Computed values

baddeleyite (ZrO₂), Tc_Zr, charge +1, spin 1, about C1 symmetry, nucleus: Zr with 7 O at 2.04 to 2.28 Å, 3.43 Å from the atom with the most spin
functional: r2SCAN on HSE06 geometries
remark: not checked against measurements
quadrupolar coupling constant of ⁹¹Zr: -23.6 MHz

hafnium zirconium oxide HfZrO₄ (Pc, No. 7), W_Hf–Oᵢ center, polar orthorhombic phase, Hf and Zr in alternate (001) planes, charge +1, spin 1/2, about C1 symmetry, nucleus: Zr with 8 O at 2.13 to 2.46 Å, 4.4 Å from the atom with the most spin
functional: PBEsol on HSE06 geometries
remark: not checked against measurements; this charge is never the stable one
quadrupolar coupling constant of ⁹¹Zr: 14.5 MHz

alpha-quartz SiO₂ (P3₂21, No. 154), Sn_Si–Zr_Si center, charge +1, spin 1/2, about C1 symmetry, nucleus: Zr with 6 O at 1.89 to 2.74 Å, part of the defect, 2.33 Å from the atom with the most spin
functional: r2SCAN on HSE06 geometries
quadrupolar coupling constant of ⁹¹Zr: -69.1 MHz
atomic spin population (Voronoi partitioning): -0.013 electrons